Calculations on gaseous CoCl2(NH3) (name: amminedichlorocobalt) with binary-encounter-Bethe (BEB) theory on G0W0 levels//ωB97X-D3(BJ) (remark: not checked against measurements) yield a total electron ionization (EI) cross-section maximum of 13.2 Å² and an electron impact energy at maximum σ_ion of 81 eV.